[RPBE ΔSCF on r2SCAN+rVV10 geometries] clean C54-TiSi2(001) slab, C atom (in C3H9Pt; bonded to 3 H and Pt) of reacted Pt(MeCp)Me3 (split into C3H9Pt (on Si and Ti) and C6H7 (on Ti)), surface coverage 0.64 nm⁻² (remark: its lab check passed, but had no case like this; the thin slab distorts; the surface is metastable, as it has a lower form; other products may be lower): binding energy of the C 1s photoemission line (zero at the Fermi level, calibrated using one measured line) = 283.79 eV
[LAK ΔSCF on r2SCAN geometries] TiN(111)/orthorhombic Hf0.5Zr0.5O2/TiN(111) stack with 5.6 additional O atoms per nm², O atom (bonded to 1 Hf at 2.03 Å and 3 Ti at 2.12 to 2.15 Å; 3.1 Å from the defect's centre; 1.2 Å outside the electrode's outer plane that the polarization points towards) at Al on Hf's site (3.1 Å into the orthorhombic Hf0.5Zr0.5O2 from the electrode's outer plane that the polarization points towards) in a stack (remark: atoms' shifts narrowly missed their lab check; one small model of the interface; the oxide has a head-to-head domain wall): O 1s core-level shift (CLS) referenced to the same atom in the defect-free cell = -0.51 eV
[RPBE//r2SCAN+rVV10] Ru(0001) at a terrace loading of 1.0 F/nm², etch step *Ru + *F → RuF(g) (the Ru is an adatom, and takes F from the terrace), lateral cell area of 1.01 nm² (remark: not checked against measurements; its electronic state is in doubt): E_rxn to the adsorbed product state = 0.11 eV, ΔE_rxn with the product adsorbed in its lowest-energy form found = -0.98 eV
[HSE06 hybrid DFT] an O vacancy with added H near the interface of amorphous Al2O3 on bixbyite In2O3(001), 7.3 Å into the bixbyite In2O3 from interface 1 (remark: one site in one model; shallow levels aren't counted; the passivant doesn't stay bonded at the defect; its depth differs with its charge): energetically favored charge state for a Fermi energy at the top of the bixbyite In2O3 valence band = 3 e, stable defect charge at E_F − E_VBM = E_g in bixbyite In2O3 = 1 e
[r2SCAN+rVV10] amorphous HfO2 with 6.7 OH per 100 Å² of surface, reaction O-H* + Hf(NMe2)4 → O-Hf(NMe2)3* + HNMe2 (Hf(NMe2)4 = tetrakis(dimethylamido)hafnium) at a full inhibitor layer of methanesulfonic acid (bound by MeSO3H + OH* → CH3SO3* + H2O; 4.2 per nm²), less one molecule per cell,, lateral cell area: 1.19 nm² (remark: an unconfirmed saddle; one patch of a glass that a learned potential made; the reference layer relaxed to a lower form): d_TS(H–N), reacting atoms = 1.02 Å, d_TS(Hf–O), reacting atoms = 3.00 Å, d_TS(O–H), reacting atoms = 2.43 Å, d_TS(Hf–N), reacting atoms = 2.44 Å
[r2SCAN+rVV10] antipolar orthorhombic (Pbca) ZrO2 with Ge on 6.25% of the cation sites, clamped to the polar phase's (111) plane at -2% biaxial strain, in its own lowest orientation, one quasi-random Zr30Ge2O64 cell: mean q_B(Ge) = 2.51 e, mean q_B(Zr) = 2.69 e, mean q_B(O) = -1.34 e
[rev-vdW-DF2//r2SCAN+rVV10] hydroxylated m-ZrO2 (-111) surface, bridging OH density 4.5 nm⁻², following replacement of 4.5 OH nm⁻² by Cl, removal of one surface atom as ZrCl4(g), lateral cell area of 1.33 nm² (remark: not checked against measurements; an upper bound): energy cost of removal at the easiest site found, with any ligands abstracted from the surface = 7.71 eV
[r2SCAN ΔSCF on r2SCAN+rVV10 geometries] hydroxylated (001) surface of anatase TiO2 with 4.7 terminal OH groups per nm², surface O atom (bonded to 3 Ti; 1.9 Å below the surface's top heavy atom; one of 9 alike) (remark: the real surface's full reconstruction is left out): O 1s core-electron binding energy (CEBE) relative to vacuum after calibration to a single measured line = 535.79 eV, ΔE_B(O 1s) relative to the substrate line = 0.14 eV, O 1s CLS in the initial-state approximation, relative to the substrate peak = -0.07 eV, screening component of the substrate-referenced oxygen 1s binding-energy shift = 0.21 eV
[DFT (PBEsol)] rutile TiO2 with 1 Mg_Ti and 1 V_O per 16-f.u. cell, minimum-energy configuration among those examined, no residual stress, sp. gr. Cm, rutile parent-cell axes (a ≤ b) (remark: the same calculation in PBEsol on the r2SCAN+rVV10 structure missed its lab check): electronic dielectric constant along a = 6.55, clamped-ion permittivity along the b axis = 6.55, ε_∞ (E ∥ c) = 7.79
[r2SCAN meta-GGA] oxygen vacancy in an O-excess (1.1 nm⁻²) stack of amorphous SiO2 between Ru(0001) electrodes, 3.8 angstrom from the electrode's outer atomic plane at interface no. 2, inside non-crystalline SiO2, bonding partners 2 Si, 10.5×10¹³ per square centimetre (remark: one site in one model): Bader electron transfer from the defect to the electrode = 0.01, shortest Si-Si distance across the vacancy = 2.51 Å
[r2SCAN meta-GGA] amorphous In-Ga-Zn oxide (In:Ga:Zn = 2:3:1), Ga atom (bonded to 4 O and 1 H; to 4 O without the defect; 1.75 Å from the defect) at an O vacancy holding one H (charge -1; as H on metal; the missing O was bonded to 1 In and 2 Ga; nearest metals Ga at 1.6 Å, Ga at 2.2 Å, In at 2.5 Å, Ga at 2.7 Å and Ga at 3.5 Å) (remark: not checked against measurements; a learned potential made the glass; it may ionize in a larger cell; metals trap two of the electrons, and in HSE06 such forms are almost never as stable as charge +1; without the cell's charged background, about 0.2 eV higher per unit of positive charge; with the core hole its sign may differ): initial-state Ga 1s binding energy relative to the average for gallium in the defect-free film = 0.65 eV, initial-state gallium 1s core-electron binding energy minus that of the same atom without the defect = 0.40 eV
[rev-vdW-DF2] reaction of adsorbed Al(CH3CH(CH2)CH3)3 with adsorbed Ti(CH3)Cl3 to form adsorbed Al(CH3CH(CH2)CH3)3Cl and Ti(CH3)Cl2 on the Al-terminated (110) surface of γ-TiAl (remark: the saddle is only one stage's, and another may be higher; DFT didn't follow the whole path): Ti-Cl bond length in the transition state (breaking bond) = 3.91 Å, length of the forming Al-Cl bond in the transition state = 2.49 Å, absolute value of the transition-state imaginary frequency, frozen slab = 18 cm⁻¹, net atomic Bader charges summed over the adsorbate in the transition state = -1.90 e, zero-point energy contribution to the forward activation barrier = -0.06 eV